{"formula": "2Si+1Ga-backed N dangling-bond trap near Si3N4 on polar-face Al0.25Ga0.75N", "case": "1.5 Å into the amorphous Si3N4 from interface 1, the metal face, (0001), of Al0.25Ga0.75N against Si3N4, total charge 0, reaction: N-H → bare N + H on a nearby anion", "xc": "r²SCAN", "remark": "one path at one site in one model; only H's modes are counted; not checked against measurements", "zero-point correction to the forward barrier (with hydrogen) [eV]": -0.144, "zero-point correction to the forward barrier (with deuterium) [eV]": -0.102, "zero-point correction to the reverse barrier (with hydrogen) [eV]": -0.136, "zero-point correction to the reverse barrier (with deuterium) [eV]": -0.096, "zero-point correction to the reaction energy (with hydrogen) [eV]": -0.009, "zero-point correction to the reaction energy (with deuterium) [eV]": -0.006}